compound & symmetry & method & remark & result \\
\hline
CaZn$_3$SeTe$_3$ & R3m & DFT-PBEsol & doubtful: the cell is unstable against strain in DFT & elastic constant C11 67.36 GPa; elastic constant C12 34.93 GPa; elastic constant C13 28.64 GPa; elastic constant C33 81.28 GPa; elastic constant C44 -11.83 GPa \\
Mn$_2$IrSn & F$\bar{4}$3m & PET-OMat-S (machine-learned potential) & not the ground state & elastic constant C11 62.23 GPa; elastic constant C12 118.6 GPa; elastic constant C44 74.39 GPa \\
ordered Sn$_{0.4}$Ge$_{0.6}$S$_{0.4}$Se$_{0.6}$ & R3m & DFT-PBEsol & doubtful: it relaxed to a cell whose proportions differ from the given one's by over 8% & elastic constant C11 104.9 GPa; elastic constant C12 24.29 GPa; elastic constant C13 32.95 GPa; elastic constant C33 56.75 GPa; elastic constant C44 -27.59 GPa \\
RbNaHgF6 & P312 & SevenNet-0 (machine-learned potential) & doubtful: the cell is unstable against strain in DFT & elastic constant C11 18.78 GPa; elastic constant C12 20.12 GPa; elastic constant C13 14.09 GPa; elastic constant C33 23.77 GPa; elastic constant C44 8.69 GPa \\
CdMgO2 & P63/mmc & MACE-MPA-0 (machine-learned potential) & - & elastic constant C11 104.0 GPa; elastic constant C12 48.10 GPa; elastic constant C13 59.61 GPa; elastic constant C33 242.3 GPa; elastic constant C44 -37.09 GPa \\
NiAu2AgIn & P3m1 & PET-OMat-S (machine-learned potential) & - & elastic constant C11 124.3 GPa; elastic constant C12 109.9 GPa; elastic constant C13 74.35 GPa; elastic constant C33 149.1 GPa; elastic constant C44 22.23 GPa \\
PdAu$_2$Zn$_2$ & R$\bar{3}$m & SevenNet-0 (machine-learned potential) & - & elastic constant C11 150.9 GPa; elastic constant C12 121.4 GPa; elastic constant C13 98.61 GPa; elastic constant C33 117.2 GPa; elastic constant C44 7.35 GPa \\
InZn2 & R-3m & DFT-HSE06 & doubtful: the cell is unstable against strain in DFT & elastic constant C11 36.29 GPa; elastic constant C12 58.12 GPa; elastic constant C13 37.67 GPa; elastic constant C33 76.17 GPa; elastic constant C44 18.12 GPa \\
Bi$_2$S$_2$Te & I4/mmm & SevenNet-0 (machine-learned potential) & doubtful: the cell is unstable against strain in DFT & elastic constant C11 63.03 GPa; elastic constant C12 56.63 GPa; elastic constant C13 35.89 GPa; elastic constant C33 85.87 GPa; elastic constant C44 -3.86 GPa \\
CoNiZn2 & P4/mmm & SevenNet-0 (machine-learned potential) & doubtful: it relaxed to a cell whose proportions differ from the given one's by over 8% & elastic constant C11 274.6 GPa; elastic constant C12 69.34 GPa; elastic constant C13 158.4 GPa; elastic constant C33 196.1 GPa; elastic constant C44 95.30 GPa \\
Mo4GeC2Sb & P-6m2 & PET-OMAD-S (machine-learned potential) & doubtful: the cell is unstable against strain in DFT & elastic constant C11 264.0 GPa; elastic constant C12 155.6 GPa; elastic constant C13 163.2 GPa; elastic constant C33 256.7 GPa; elastic constant C44 -12.12 GPa \\
NbSi$_5$C$_4$Ge$_2$ & P3m1 & SevenNet-0 (machine-learned potential) & - & elastic constant C11 158.3 GPa; elastic constant C12 77.81 GPa; elastic constant C13 125.8 GPa; elastic constant C33 219.1 GPa; elastic constant C44 -59.64 GPa \\
BaCuSn & P4/nmm & PET-OMat-S (machine-learned potential) & - & elastic constant C11 71.36 GPa; elastic constant C12 14.48 GPa; elastic constant C13 18.48 GPa; elastic constant C33 41.42 GPa; elastic constant C44 -2.82 GPa \\
Ag$_2$CuIn & I4/mmm & PET-OMat-S (machine-learned potential) & - & elastic constant C11 94.18 GPa; elastic constant C12 103.0 GPa; elastic constant C13 73.50 GPa; elastic constant C33 115.9 GPa; elastic constant C44 30.24 GPa \\
Y$_2$ScSi$_6$ & P6/mmm & DFT-HSE06 & - & elastic constant C11 118.2 GPa; elastic constant C12 130.2 GPa; elastic constant C13 50.74 GPa; elastic constant C33 146.3 GPa; elastic constant C44 46.57 GPa \\
Pd$_3$CuZn$_2$ & P4/mmm & DFT-PBEsol & doubtful: the cell is unstable against strain in DFT & elastic constant C11 164.2 GPa; elastic constant C12 198.8 GPa; elastic constant C13 154.0 GPa; elastic constant C33 222.9 GPa; elastic constant C44 92.84 GPa \\